PBEsol run on hexagonal lanthanum sesquioxide, (10-11) surface plane, 8.9 Å thick film finished: electron affinity = 1.0 eV; vs measured: La2O3 (P-3m1): electron affinity = 1.9 eV
WC run on yttrium sesquioxide (Y2O3), film, in (0001) orientation,, ≈10 Å thick, Y → Ga substitution at the outermost Y sites finished: electron affinity = 2.6 eV
PBE run on hexagonal trisodium bismuthide (P63/mmc, no. 194), (0001) surface plane, 9.6 Å thick film finished: electron affinity = 2.7 eV
LDA run on Si2GeSn (P3m1, no. 156), (11-20) surface plane, H-capped slab of thickness 6.1 Å finished: electron affinity = 3.2 eV
PBE+D3(BJ) run on InGaSSe (P-3m1, no. 164), two-dimensional crystal, thickness of 2 layers finished: electron affinity = 4.6 eV
PBE run on TaNO (C2/m), (100) surface, 12.4 Å film finished: electron affinity = 4.6 eV
PBE run on Cd5S3Se2 (Cm), (010) surface, 8.5 Å film finished: electron affinity = 4.4 eV
PBE run on TiSiC2 (P3m1, no. 156), (11-20) surface plane, 6.4 Å thick film finished: electron affinity = 3.6 eV
LDA run on SnHfO4 (I41md), (110) surface, 4.8 Å film finished: electron affinity = 5.8 eV
RPBE run on HfTiO4 (P21212), (010) surface, 5.1 Å film finished: electron affinity = 3.6 eV
HSE06@PBE run on hafnium zirconate (HfZrO4) (P21/m, no. 11), (010) surface plane, 7.2 Å thick film finished: electron affinity = 1.7 eV
PW91 run on zinc-blende aluminium arsenide, (110) surface plane, 8.1 Å thick film finished: electron affinity = 4.2 eV; vs measured: AlAs (F-43m): electron affinity = 3.5 eV (approximate value)
HSE06@PBE run on ZrSSe (P3m1, no. 156), two-dimensional crystal, thickness of 2 layers (remark: doubtful) finished: electron affinity = 4.8 eV
PBEsol run on lithium gallium diselenide (LiGaSe2) (R3m, no. 160), (11-20) surface plane, 4.1 Å thick film finished: electron affinity = 3.7 eV
PBEsol+D3(BJ) run on chalcopyrite silver thioaluminate, (110) surface plane, 6.0 Å thick film finished: electron affinity = 4.3 eV
SCAN run on magnesium osmium hydride (Mg2OsH6) (Fm-3m, no. 225), (111) surface plane, 7.6 Å thick film finished: electron affinity = 1.7 eV
HSE06@PBE run on aluminium nitride (AlN), film, in (0001) orientation,, ≈15 Å thick, Al → In substitution at the outermost Al sites finished: electron affinity = 2.3 eV
LDA run on strontium calcium silicide (SrCaSi) (Pnma, no. 62), (100) surface plane, 8.1 Å thick film finished: electron affinity = 2.2 eV
LDA run on tsumgallite (HGaO2), (010) surface plane, 6.0 Å thick film finished: electron affinity = 4.9 eV
PBEsol run on PbCdTe2 (R-3m), (10-10) surface, 6.5 Å film finished: electron affinity = 4.2 eV
LAK run on germanium-I, (001) surface plane, H-capped slab of thickness 8.5 Å finished: electron affinity = 3.1 eV
PBEsol run on Si3GeSn2 (Imm2, no. 44), (100) surface plane, H-capped slab of thickness 4.1 Å finished: electron affinity = 3.5 eV
HSE06 run on HfPtSSe3 (Pm, no. 6), two-dimensional crystal, 1L nanosheet (remark: doubtful) finished: electron affinity = 4.6 eV
PBE run on In3AsSb2 (I-4m2, no. 119), (100) surface plane, 9.2 Å thick film finished: electron affinity = 4.0 eV
LAK run on scheelite zirconium orthogermanate, (001) surface plane, 10.5 Å thick film finished: electron affinity = 3.2 eV
r²SCAN run on sodium cuprate(III) (NaCuO2) (C2/m, no. 12), (010) surface plane, 5.5 Å thick film finished: electron affinity = 5.4 eV
PBE run on silicon(IV) oxide (SiO2), film, in (110) orientation,, ~11 Å thick finished: electron affinity = 3.6 eV
PBE run on Cs2HF (R-3m, no. 166), (11-20) surface plane, 8.8 Å thick film finished: electron affinity = 0.8 eV
PBE run on Bi2Te2Se (R-3m, no. 166), two-dimensional crystal, thickness of 2 layers finished: electron affinity = 4.6 eV
rVV10 run on Nb2SeS3Br4 (Cm, no. 8), two-dimensional crystal, thickness of 3 layers finished: electron affinity = 4.3 eV
rev-vdW-DF2 run on boron nitride (BN) (P-6m2, no. 187), two-dimensional crystal, 1L nanosheet finished: electron affinity = 1.7 eV; vs measured: BN (cubic, F-43m): electron affinity = -0.3 eV
PBE run on t-hafnium(IV) oxide, (100) surface plane, 10.7 Å thick film finished: electron affinity = 1.9 eV; vs measured: HfO2 (phase not stated): electron affinity = 2.7 eV